Simulation summary

- E-type gadolinium disilicate (Pnma, #62), (210) surface plane, O termination above O: r2SCAN sphere-integrated magnetisation of the outermost gadolinium atoms 6.81 μB